Simulation summary

| formula | symmetry | method | result |
|---|---|---|---|
| SrAu3Sn | No. 107 | r²SCAN | density of states at the Fermi level with spin-orbit coupling 0.41 per eV per atom |
| Sc3Hf2Zn3 | Immm | r²SCAN | density of states at the Fermi level with spin-orbit coupling 0.63 per eV per atom; spin-orbit-corrected cohesive energy E_coh 3.83 eV/atom |